1. LuPdAs [P-62m]: DFT-r2SCAN ΔE for the lowest-energy site swap of two unlike atoms 2.45 eV
2. CoTaTe2 [P3m1, #156]: DFT-r2SCAN ΔE for the lowest-energy site swap of two unlike atoms 4.39 eV